At the r2SCAN+rVV10 level, an As dangling bond backed by two Ga and one As, near the Al₂O₃/As-terminated GaAs(001) interface (1.6 Å into the GaAs from interface 2, the lower As-terminated (001) face of GaAs against Al2O3, total charge 0, reaction: As• + NH3 → As-NH2 + H) (remark: one path at one site in one model; the released atom ends up bonded, not free; an end point may not be fully relaxed; the bonds that change differ from those named; more than one step, with one saddle converged; not checked against measurements) shows an activation energy for the reverse reaction, Ea,r of 0.98 eV.

At the r²SCAN level, B on Ga's site next to interstitial F in wurtzite GaN (P63mc) (charge 0, C1 but nearly Cs symmetry, atom: the defect's F, with 1 B and 4 N as neighbours) shows a largest principal self-force constant with all other atoms frozen of 41.5 eV/Å², a middle eigenvalue of the on-site force-constant matrix with all other atoms held fixed of 4.22 eV/Å² and an on-site force constant along the softest direction (all other atoms fixed) of 3.29 eV/Å².